- O-doped Σ5 (210)[001] symmetric tilt grain boundary in fcc Cu, interstitial solute, 7.0×10¹⁴ atoms/cm²: r2SCAN meta-GGA shortest O-Cu contact 1.94 Å, Q_Bader of solute O -1.09 e, grain boundary expansion relative to the clean boundary, measured along the boundary normal 0.30 Å